Computed values

formula	symmetry	functional	reflectance at a wavelength of 450 nm [%]	reflectance at a wavelength of 550 nm [%]	reflectance at a wavelength of 633 nm [%]	reflectance at a wavelength of 650 nm [%]
Ho4Ir7Ge6	Im-3m	r²SCAN	50	51	47	47